When orthorhombic Mo<sub>2</sub>TiSi<sub>6</sub> (#21) is calculated with DFT-PBE, the ΔH<sub>f</sub> is -0.50 eV/atom. We ran DFT-PBE on the (010) surface of TiSiO4 (Cmmm) (12.5 Å film) (remark: doubtful: it includes the strain energy of another functional's geometry) and found that its surface energy σ is 0.79 J m-2. When a rhombohedral ordered AlAs<sub>0.5</sub>Sb<sub>0.5</sub>(11-20) slab (#160) (8.5-Å-thick slab) is calculated with DFT-PBE, the surface energy σ is 0.54 J m-2. We ran PW91 on a hexagonal BaNaP(10-10) slab (#189) (13.6-Å-thick slab) and found that its ionization potential (IP) is 1.72 eV. When a cubic BAs(110) slab (15.3-Å-thick slab) is calculated with DFT-PBE, the CBM depth below vacuum is 4.78 eV. We ran DFT-PBEsol on the (001) surface of Li2AgSn2 (I41/amd) (14.9 Å film) and found that its theoretical bandgap energy is 0.00 eV. We ran DFT-PBE on a rhombohedral CrNaSe<sub>2</sub>(11-20) slab (#166) (7.4-Å-thick slab) and found that its maximum site-projected spin moment is 3.451 μ_B. In experiments on TiO2 (phase not stated), the electron affinity is 4.1 eV (from conduction band minimum versus vacuum). When the (010) surface of brookite TiO2 (Pbca) (9.2 Å film) is calculated with PBEsol+U, the CBM depth below vacuum is 4.88 eV. We ran DFT-PBE on the point defect N<sub>C</sub> (next to 6 Mo) in trigonal ordered Ta<sub>0.5</sub>Nb<sub>0.5</sub>MoC (#156) (dopant: N, 25%) and found that its mean density of states in a window of roughly ±0.4 eV centred on E<sub>F</sub> is 0.477 states/eV per atom. We ran DFT-PBEsol on Ru2Ni2Cu (C2/m) and found that its volume per atom is 11.9 Å³ per atom. We ran AM05 on the neutral point defect Vac<sub>Pd</sub> in cubic Pd<sub>3</sub>LaSe<sub>4</sub> (#223) (32-atom supercell, referenced to the pure elements) (remark: doubtful: it includes the strain energy of another functional's geometry) and found that its formation energy E<sub>f</sub> is 0.56 eV. We ran DFT-PBEsol on the neutral point defect Vac<sub>Zr</sub> in orthorhombic ZrHf<sub>2</sub>CN<sub>2</sub> (#44) (30-atom supercell, referenced to the pure elements) and found that its formation energy E<sub>f</sub> is 4.58 eV. We ran DFT-PBEsol on LaYTa2O8 (C2) and found that its theoretical max. energy gap near E<sub>F</sub> is 3.993 eV and its theoretical HOMO-LUMO gap is 3.993 eV. We ran DFT (LDA) on a tetragonal NiCuSrAs<sub>2</sub>(100) slab (#119) (4.1-Å-thick slab) (remark: doubtful) and found that its mean density of states in a window of roughly ±0.2 eV centred on E<sub>F</sub> is 0.338 states/eV per atom. When tetragonal SiC<sub>3</sub> (#115) is calculated with PET-OMAD-S (machine-learned potential) (remark: doubtful: the cell and its end members may not have kept one structure), the ΔH<sub>mix</sub> from the Fd-3m end members C and Si is 392.2 meV atom⁻¹. In the lab, BaO (Fm-3m) shows a band gap of 4.0 eV (rocksalt). We ran HSE06@PBE on rock-salt BaO (#225) and found that its theoretical max. energy gap near E<sub>F</sub> is 3.496 eV and its theoretical HOMO-LUMO gap is 3.496 eV.